At the HSE06 level, F on O's site in amorphous InGaZnO4 of low density (5.53 g/cm³) (remark: a learned potential made the glass; not checked against measurements) shows a standard deviation over sites of the reaction energy of filling the O vacancy (from ½F2, charge 0 when empty and +1 when filled, Fermi level at the conduction band minimum) of 0.31 eV and a standard deviation over sites of the reaction energy of filling the O vacancy (from ½F2, charge +2 when empty and +1 when filled, Fermi level at the conduction band minimum) of 0.45 eV.